formula, case, method, remark, result
"Ru(0001)-p(2×2)-O (θ = 1/4, hcp sites)", "surface Ru atom (bonded to O and 9 Ru, and to F of the adsorbate; 1.1 Å below the adsorbate-free surface's top heavy atom; one of 2 alike) beside reacted hexafluorobutadiene (split into F (on Ru) and C4F5 (on O and Ru)), coverage 0.99 per nm²", r²SCAN on r²SCAN+rVV10 geometries, other products may be lower, atoms-in-molecules (AIM) charge on Ru in the ground state 0.43 e; q_Bader(Ru) with the core hole (hole charge included) 0.10 e
P42/mnm SnO2 with [Ge_Sn] = 1.1×10²¹ cm⁻³ (4.17% of Sn sites), "periodic array of neutral dopants, at the undoped r2SCAN lattice, no spin-orbit coupling", DFT (r2SCAN), not checked against measurements, host-band free-carrier count per dopant 0.00